DFT results

| formula | functional | work of separation per unit area [J/m2] | shortest nearest-neighbor distance across the interface [Å] | dipole potential step across the interface [eV] |
|---|---|---|---|---|
| tetragonal PdS (101) on top of cubic SrTiO₃ (110), fit 2 | r2SCAN+rVV10 | 0.879 | 2.04 | 1.27 |